{"compound": "amorphous HfO2 with 6.7 OH per nm²", "system": "reaction [CH3O3S]* + HfCp(NMe2)3 → NMe2* + [CH3O3S]Hf(C5H5)(NMe2)2* (HfCp(NMe2)3 = (cyclopentadienyl)tris(dimethylamido)hafnium) at a full inhibitor layer of methanesulfonic acid (bound by MeSO3H + OH* → CH3SO3* + H2O; 4.2 per nm²), less one molecule per cell,, 1.19 nm² cell", "method": "ωB97M-V//r2SCAN+rVV10", "remark": "not checked against measurements; from a constrained structure, not a true saddle; one patch of a glass that a learned potential made; the reference layer relaxed to a lower form", "transition-state energy (relative to the separated reactants) [eV]": 0.69, "activation barrier (from the adsorbed state) [eV]": 1.73}
{"compound": "amorphous Si3N4 surface with 4.3 NH2 nm⁻² and 4.3 NH nm⁻²", "system": "reaction Mo(CO)6 → MoC6O6(NH2)* (in which the surface's Si-N bond parts, with what it took from the surface in brackets) at a full inhibitor layer of CF3COOH (bound by CF3COOH + NH2* → C2O2F3* + NH3; 3.4 per nm²), less one molecule per cell,, slab cell with a surface area of 1.16 nm²", "method": "rev-vdW-DF2//r2SCAN+rVV10", "remark": "not checked against measurements; its edge-sharing tetrahedra may be unusually reactive; one patch of a glass that a learned potential made; the slab has a lower form", "transition-state energy (relative to the separated reactants) [eV]": 1.68, "activation barrier (from the adsorbed state) [eV]": 2.20, "shift of the transition-state energy by the inhibitor (inhibited less uninhibited surface, each at its best site) [eV]": 0.64, "reaction energy (from the separated reactants to the adsorbed products) [eV]": -0.01}
{"compound": "a-Al2O3 (7.2 OH/nm²)", "system": "reaction O-H* + GeCl4 → O-GeCl3* + HCl, slab cell with a surface area of 1.11 nm²", "method": "optB88-vdW//r2SCAN+rVV10", "remark": "r2SCAN+rVV10 missed its lab check on barriers; one patch of a glass that a learned potential made; the slab has a lower form", "transition-state energy (relative to the separated reactants) [eV]": -0.71}
{"compound": "amorphous SiO2 with 4.1 OH per nm²", "system": "reaction [C7H17NO2Si]H* + HfCl4 → [C7H17NO2Si]HfCl3* + HCl at a full inhibitor layer of (3-aminopropyl)triethoxysilane (bound by APTES + H* → SiC7H18NO2* + C2H6O; 1.4 per nm²), 1.45 nm² cell", "method": "HSE06-D3(BJ)//r2SCAN+rVV10", "remark": "not checked against measurements; from a constrained structure, not a true saddle; one patch of a glass that a learned potential made; the products lie above the transition state; the slab has a lower form", "transition-state energy (relative to the separated reactants) [eV]": 0.26}
{"compound": "bare Cu(111) slab", "system": "reaction Hf(OtBu)4 → Hf(OtBu)3* + OtBu* (Hf(OtBu)4 = tetrakis(tert-butoxo)hafnium) at a full inhibitor layer of ethanol (bound by EtOH → C2H5O* + ½ H2; 4.7 per nm²), less one molecule per cell,, slab cell with a surface area of 1.48 nm²", "method": "r2SCAN+rVV10", "remark": "not checked against measurements; includes a rearrangement of the surface; the inhibitors move aside, over an unknown barrier", "transition-state energy (relative to the separated reactants) [eV]": 0.60, "activation barrier (from the adsorbed state) [eV]": 1.57, "shift of the transition-state energy by the inhibitor (inhibited less uninhibited surface, each at its best site) [eV]": 1.63}
{"compound": "bare W(110) slab", "system": "reaction [C2H6N]* + AlMe2(OiPr) → Me* + [C2H6N]AlMe(OiPr) (AlMe2(OiPr) = isopropoxodimethylaluminium) at a full inhibitor layer of bis(dimethylamino)dimethylsilane (bound by SiMe2(NMe2)2 → SiC4H12N* + C2H6N*; 1.3 per nm²), slab cell with a surface area of 1.48 nm²", "method": "r2SCAN+rVV10", "remark": "not checked against measurements; the top may be a constrained point on the way into the layer", "transition-state energy (relative to the separated reactants) [eV]": 0.61}
{"compound": "bare Ru(0001) slab", "system": "reaction [C5H6O2]H* + Ti(NMe2)4 → [C5H6O2]Ti(NMe2)3* + HNMe2 (Ti(NMe2)4 = tetrakis(dimethylamido)titanium) at a full inhibitor layer of acetylacetone (enol) (bound by Hacac → C5H7O2* + ½ H2; 2.5 per nm²), less one molecule per cell,, slab cell with a surface area of 1.57 nm²", "method": "optB88-vdW//r2SCAN+rVV10", "remark": "not checked against measurements", "transition-state energy (relative to the separated reactants) [eV]": -1.15, "reaction energy (from the separated reactants to the adsorbed products) [eV]": -1.53, "reaction energy (from the separated reactants to the separated products) [eV]": -1.24}
{"compound": "bare Mo(110) slab", "system": "reaction [C4H9S]* + Mo(NtBu)2(NMe2)2 → NMe2* + [C4H9S]Mo(NtBu)2(NMe2) (Mo(NtBu)2(NMe2)2 = bis(tert-butylimido)bis(dimethylamido)molybdenum) at a full inhibitor layer of butanethiol (bound by BuSH → C4H9S* + ½ H2; 5.9 per nm²), less one molecule per cell,, slab cell with a surface area of 1.54 nm²", "method": "rev-vdW-DF2//r2SCAN+rVV10", "remark": "not checked against measurements; an inhibitor lifts off the surface, over an unknown barrier; from a constrained structure, not a true saddle", "transition-state energy (relative to the separated reactants) [eV]": 5.74}